DFT results

Q: What does DD-PBE0 on HSE06 geometries give for the N_P-Si_Ga complex in gallium phosphide (charge 0, spin 1/2, about Cs symmetry, nucleus: Ga with 4 P at 2.36 to 2.38 Å, 7.37 Å from the atom with the most spin, mean of 2 alike) (remark: probably depends on the cell's size)?
A: The ∫(ρ↑ − ρ↓) dV over the atom's Voronoi cell is 0.016 electrons.

Task: estimate the HSE06 result for N on O's site next to Y on La's site in hexagonal La2O3 (P-3m1) (charge 0, spin 1/2, on the O site with 6 La at a mean 2.73 Å, about Cs symmetry, nucleus: La with 6 O at 2.36 to 2.72 Å and 1 N at 2.71 Å, 2.71 Å from the atom with the most spin, mean of 2 alike) (remark: the isotropic part lacks core polarization).
Answer: ¹³⁹La isotropic hyperfine coupling constant 23.9 MHz and ¹³⁹La dipolar hyperfine term A_dip (A∥ = A_iso + 2A_dip) 14.3 MHz

Task: estimate the rev-vdW-DF2 result for substitutional Zn replacing one N atom at a depth of 0.8 Å beneath the N-terminated ε-TaN(10-11) surface (Zn moves off-site on relaxation) (remark: this method missed its lab check on pure metals).
Answer: E_f(Zn_N) with μ_Zn from bulk Zn and μ_N = E(NH3, g) − 3/2 E(H2) 1.55 eV and E_seg (vs. equivalent site 4.8 Å deep, negative when this site is preferred) -5.89 eV

Q: What does r2SCAN+rVV10 give for antipolar orthorhombic (Pbca) HfO2 with Sr on 6.25% of the cation sites and compensating vacancies on 3.12% of the O sites, with the dopants filling adjacent cation planes in turn, normal to the polar phase's c axis (stress-free, Hf30Sr2O62 cell)?
A: The V per cation is 33.46 Å³.

Task: estimate the transition-state theory on r2SCAN+rVV10 result for the etch step *TaO + *Cl → TaOCl(g) (the Ta is an adatom, and takes Cl from the terrace) on Ta(110) + 4.9 Cl nm⁻² (terrace) (simulation cell with a 1.23 nm² cross-section parallel to the surface) (remark: not checked against measurements; a higher saddle may lie on the way; other bonds change too; the products lie above the transition state).
Answer: log10(k/s⁻¹) for barrier crossing at 25 °C 6.0, log10(k/s⁻¹) for barrier crossing at 250 °C 8.7 and log10(k/s⁻¹) for barrier crossing at 600 °C 10.2

Task: estimate the ωB97M-V//ωB97X-D3(BJ) result for the reaction of WH(O)Cl3 with H2 to form WH2(O)Cl2 and HCl in the gas phase (remark: this method missed its lab check on transition metals' reaction enthalpies).
Answer: ΔH of reaction at 298 K 51.8 kJ mol⁻¹, ΔG of reaction at 100 °C and 1 bar 41.3 kJ mol⁻¹, ΔG of reaction at 200 °C and 1 bar 38.7 kJ mol⁻¹, ΔG of reaction at 300 °C and 1 bar 36.4 kJ mol⁻¹ and ΔG of reaction at 400 °C and 1 bar 34.2 kJ mol⁻¹

Q: What does r2SCAN+rVV10 give for the SrO-terminated, hydroxylated and reconstructed tetragonal SrTiO3(001) surface with two-Sr-bridging OH and lattice OH, after exchanging 3.3 OH per nm² for Br (simulation cell with a 1.21 nm² cross-section parallel to the surface) (remark: from a provisional projection)?
A: The mean ICOHP of the intact Sr–O back bonds before modification, for surface Sr bonded to 1 Br of the added atoms is -0.72 eV and the ⟨ICOHP⟩ of intact Sr–O backbonds, after modification, surface Sr with 1 added Br is -0.70 eV.

Task: estimate the LDA on r2SCAN+rVV10 geometries result for monoclinic P21/c HfO2 (001) sandwiched between Ta-terminated TaN(111) electrodes under short-circuit conditions (8 cation planes thick, clamped to the polar phase's lattice, twofold axis a along the polar phase's long axis, rock-salt TaN strained to fit the film, abrupt single-domain model) (remark: not checked against measurements; an electrode reconstructed in the reference capacitor).
Answer: total energy referenced to the corresponding polar-phase capacitor -21 meV per formula unit and contribution of both interfaces and the field to the energy difference from the polar capacitor 0.24 J m-2

Q: What does r2SCAN + T-matrix and Boltzmann transport give for the point defect Mn_In in indium arsenide (charge state -1, 5 unpaired electrons, free-carrier scattering neglected, defect concentration 1 × 10²⁰ cm⁻³) (remark: this method missed its lab check on dopants that give free carriers; the defect's scattering is probably a little low; leaves out scattering by the defect's spin or reorientation; the change in the bonds probably reaches beyond the atoms calculated; the host's gap nearly or wholly closes in this functional)?
A: The lattice thermal conductivity (LTC) at T = 200 K is 26.8 W/mK, the lattice thermal conductivity (LTC) at T = 400 K is 13.5 W/mK and the lattice thermal conductivity (LTC) at T = 600 K is 8.66 W/mK.

Task: estimate the ωB97M-V/SMD//B3LYP-D4 result for H2O2-mediated Ge–O bond scission in the SiGe model cluster Ge(SiH3)3-OH in water without cleavage of the etchant's O–O bond (direct mechanism with no adduct intermediate, 3 additional explicit waters, etchant concentration 1 mol/L) (remark: this method missed its lab check; the change with temperature is unreliable).
Answer: ΔG‡(80 °C, largest rise from reactants or any earlier minimum) 112.7 kJ mol⁻¹ and lg(k/s⁻¹) per bond from Eyring theory at 80 °C and c(etchant) = 1 mol/L -3.8

Task: estimate the PBEsol result for a coherent periodic TiO2/ZrO2 multilayer in the anatase structure with (001)-oriented layers (5 and 1 cation planes in turn, stress-free, space group C2, the ideal anatase cell's axes a ≤ b, single domain at 0 K and fixed strain) (remark: the same calculation in r2SCAN+rVV10 missed its lab check; functionals disagree on whether it's polar; the cell is polar, so this may be a frozen ferroelectric's response).
Answer: smallest principal value of the zero-frequency dielectric tensor 24.8, intermediate principal component of the diagonalized static dielectric tensor 72.1 and maximum principal static relative permittivity 77.2

Q: What does HSE06 give for the Cl_C-Ga_Si complex in 4H-silicon carbide (4H polytype, charge -1, spin 1/2, on the hexagonal site of C and the hexagonal site of Si, about C1 symmetry, nucleus: C with 4 Si at 1.84 to 1.89 Å, 1.84 Å from the atom with the most spin)?
A: The smallest-magnitude principal value of the ¹³C hyperfine tensor is 19.3 MHz, the A(¹³C) principal value (second largest in magnitude) is 19.6 MHz, the principal ¹³C hyperfine coupling constant of largest magnitude is 28.3 MHz and the core contribution to A_iso(¹³C) is -1.62 MHz.